GGA-PBEsol run on Rb3NbO8 (I-42m) (remark: doubtful) finished: directional harmonic mean hole mass ⟨1/m_h*⟩⁻¹ = 3.981 m_0
GGA-PBE run on cubic boron arsenide finished: directional harmonic mean hole mass ⟨1/m_h*⟩⁻¹ = 0.231 m_0
PBEsol+D3 run on hexagonal LiISe3 (P63, #173) finished: directional harmonic mean hole mass ⟨1/m_h*⟩⁻¹ = 0.746 m_0
rSCAN run on tetragonal ordered In0.25Al0.75P (P-4m2, #115) finished: directional harmonic mean hole mass ⟨1/m_h*⟩⁻¹ = 0.339 m_0